Computed values

Crystal  Method  Result
oxidative addition of the H3C–GeH3 bond to CHCl  ωB97M-V (Psi4, def2-TZVPD, basis: jun-cc-pV(T+d)Z)  E(TS) − E(separated reactants) for insertion 37.96 kJ mol⁻¹; ΔE_rxn -350.35 kJ mol⁻¹; S–T gap of the attacking species 30.07 kJ mol⁻¹
O_ads on Au/Pd(111) capped with one monolayer of Tc (strain = +4%)  PET-MAD (a learned potential)  O adsorption energy at 1/4 ML coverage -5.53 eV; differential O adsorption energy from 1/4 to 1/2 ML -4.62 eV; adsorption energy of oxygen on increasing the coverage from 1/2 to 1 ML -3.83 eV; wavenumber of the perpendicular mode of adsorbed O at 1/4 ML 386 1/cm
substitutional S at the Ge site with 5 Ti and 1 Ge neighbours (site 15) on the amorphous side of the a-Ti0.50(Si,Ge)0.50/Si0.5Ge0.5 interface (wide sample 7)  r2SCAN (VASP, relaxed, force limit: 0.01)  E_seg relative to the bulk -3.16 eV; shift in the Schottky barrier for electrons -0.0214 eV; excess volume introduced by the dopant 1.42 Å3
antimony diffusing across Si³⁺–O–Si⁴⁺ bridge 28 (∠Si–O–Si = 163°) at a rough SiO2/Si(001) interface strained by +5.0%  HSE06 (CP2K, on relaxed structures, mesh: 1, test path: True)  energy of formation relative to the atom in the silicon crystal 4.11 eV; migration energy barrier 0.266 eV
O-covered Rh(111) prepared by dosing 100 L of O2 at 300 K  BEEF-vdW (VASP)  adsorption energy of the last O atoms added -1.22 eV; mean ΔE_ads per adsorbed O atom -1.56 eV
O* on the Mo(110)-supported Nb monolayer  the mean of r2SCAN and BEEF-vdW  O adsorption energy at 1/4 ML coverage -4.79 eV; differential O adsorption energy from 1/4 to 1/2 ML -4.30 eV; adsorption energy of oxygen on increasing the coverage from 1/2 to 1 ML -3.48 eV; ΔWF at 1/4 ML coverage -0.05 eV; wavenumber of the perpendicular mode of adsorbed O at 1/4 ML 497 1/cm; swap energy of the two topmost layers of the oxygen-covered surface 0.35 eV/atom
B hopping along C(for Si²⁺)-N(for O)-C(for Si⁴⁺) at a Si(001)/SiO2 interface, model A (across 21: Si-O-Si 148°)  PET-MAD (a learned potential)  energy difference for the hop (final minus initial) 0.621 eV; migration energy barrier 3.10 eV
oxygen diffusion via O–Si⁴⁺–O around site 140 of amorphous SiO2 model A (Si–O–Si bond angles of 174° and 145°)  r2SCAN (VASP, on a learned potential's structure)  energy difference for the hop (final minus initial) 0.292 eV; migration energy barrier 1.85 eV
(31-40) GB in Ru  LDA (SIESTA, unrelaxed, basis: double-ζ polarised)  specific grain boundary resistance 0.6671 fΩ m²
oxygen on Au(111)  PET-MAD (a learned potential)  O adsorption energy at 1/4 ML coverage -0.774 eV; differential O adsorption energy from 1/4 to 1/2 ML -0.172 eV; adsorption energy of oxygen on increasing the coverage from 1/2 to 1 ML 1.41 eV; wavenumber of the perpendicular mode of adsorbed O at 1/4 ML 360 1/cm
oxidative addition of the H3Si–NH2 bond to SiHF  CCSD(T) at the basis limit  prereactive complex binding energy 76.58 kJ mol⁻¹; E(TS) − E(separated reactants) for insertion -19.36 kJ mol⁻¹; ΔE_rxn -211.27 kJ mol⁻¹
a Σ11(332) grain boundary in Mo with C in hole 3 and O for its tight atom  PET-MAD (a learned potential)  average segregation energy per defect -0.999 eV; excess free volume 0.936 Å
isolated H2(HO)Si–OSiF3 molecule  OrbMol (a learned potential, on PBE0 structures)  Si-O bond energy 6.212 eV; E(products) − E(reactants) for reaction with one F atom -0.385 eV
oxygen adsorbed on Nb(110) strained by +3%  HSE06 (VASP)  O adsorption energy at 1/4 ML coverage -5.46 eV; ΔWF at 1/4 ML coverage -0.31 eV
Σ3(112) grain boundary in Mo with O in hole 1 and O in hole 2 and S for its tight atom, in a 2-fold cell  DFT-r2SCAN  average segregation energy per defect -1.36 eV; grain boundary energy (GBE) -2.01 J/m²; excess free volume 1.10 Å
Si hopping along O-Ir(for Si⁴⁺)-O at a Si(110)/SiO2 interface, model D (around 29: Si-O-Si 158° and 144°)  DFT-HSE06  energy of formation relative to the atom in the silicon crystal -0.546 eV; energy difference for the hop (final minus initial) -0.929 eV
Ga-on-Si substitution with 3 Ti, 2 Ge and 1 Si neighbours at the a-Ti0.62(Si,Ge)0.38-on-Si0.5Ge0.5 contact (layer 1, site 1, sample 3)  PET-MAD (a learned potential, unrelaxed)  E_seg relative to the bulk 0.12 eV
oxygen on Os(0001)  PET-MAD (a learned potential)  O adsorption energy at 1/4 ML coverage -3.47 eV; differential O adsorption energy from 1/4 to 1/2 ML -3.11 eV; adsorption energy of oxygen on increasing the coverage from 1/2 to 1 ML -2.48 eV; wavenumber of the perpendicular mode of adsorbed O at 1/4 ML 522 1/cm
P migration along O-Si⁴⁺-O at the Si(110)/SiO2 interface under +2.4% strain (model C, around site 28, Si-O-Si angles 142° and 130°)  PET-MAD (a learned potential)  energy of formation relative to the atom in the silicon crystal 5.06 eV; energy difference for the hop (final minus initial) -1.30 eV
Ru (10-11) GB with interstitial C (site 2) and a host vacancy (loose site)  PET-MAD (a learned potential)  average segregation energy per defect -0.41 eV; excess free volume 1.26 Å
P_Si at the a-Ti0.33Si0.67/Si contact (plane 5, site 2, 4 Si neighbours, sample 1)  DFT-r2SCAN  excess volume introduced by the dopant -0.876 Å3; remaining energy difference once the dopant is removed 0.00082 eV; residual volume change after dopant removal (absolute value) 0.21 Å3
selenium interstitial at site 1 (4 Ti and 5 Si neighbours) in an amorphous Ti0.50Si0.50 contact layer on silicon (sample 3)  PET-MAD (a learned potential, unrelaxed)  E_seg relative to the bulk 4.18 eV
sample 1 of the a-Ti0.62(Si,Ge)0.38/Si0.5Ge0.5 contact stack with P-for-Si substitution at film site 3 (next to 5 Ti and 2 Ge)  PET-MAD (a learned potential, unrelaxed)  E_seg relative to the bulk -0.87 eV
oxidative addition of the H3Ge–PH2 bond to N(NH2)  MP2 (PySCF)  prereactive complex binding energy 18.65 kJ mol⁻¹; E(TS) − E(separated reactants) for insertion -18.34 kJ mol⁻¹; ΔE_rxn -194.79 kJ mol⁻¹